Calculated properties

| formula | symmetry | system | method | result |
|---|---|---|---|---|
| Ag5CdPb2 | Pmm2 | - | PET-OMAD-S (machine-learned potential) | volume 20 Å³/atom |
| MgNi4O5 | P4/mmm | - | DFT-r2SCAN | net moment 0.2 μB/atom |
| boron nitride | - | sheet, -1.2% uniaxial strain along a shortest lattice vector | Tersoff (force field) | lowest optical phonon at the zone centre (negative if imaginary) 879.1 cm⁻¹ |
| GaAlBN3 | Cm | at 4 GPa | r2SCAN+D3(BJ) | lattice constant a 10.41 Å; lattice constant b 2.798 Å; lattice constant c 8.620 Å; density 4.562 g/cm³; mean distance to the nearest neighbour 1.698 Å; shortest distance from N to its first shell of neighbours 1.479 Å |